Computed values

Compound  Symmetry  Functional  ΔH$_f$ [eV atom⁻¹]
MgCo2Pb  P4/mmm  GGA-PBEsol  0.25
Co4Sn  R-3m  GGA-PBEsol  0.44
CrRh4NiAl2  P4/mmm  GGA-PBEsol  -0.50
Ti2TaNbCu2Al10  I4/mmm  MACE-MPA-0 (machine-learned potential)  -0.29